First-principles data

Task: estimate the r2SCAN+rVV10 result for MgB2O4 (magnesium metaborate) [#15].
Answer: CBM effective mass 0.55 m0